HSE06+D3 predicts that Hg2CdCl4 (space group C2/m) has a calculated minimum direct band gap of 3.83 eV, a D_calc of 6.05 g/cm3 and an energy above the convex hull of competing phases of 23 meV per atom.

HSE06 hybrid DFT gives BaGaSiH (space group P3m1) a calculated minimum direct band gap of 1.52 eV, a D_calc of 4.74 g/cm3 and an energy above the convex hull of competing phases of -17 meV per atom.

HSE06 hybrid DFT predicts that TlBiO2 (space group C2/c) has a calculated minimum direct band gap of 3.14 eV.

DFT (PBEsol) gives Ca8F12O40Si19 (space group P1) a calculated minimum direct band gap of 4.42 eV.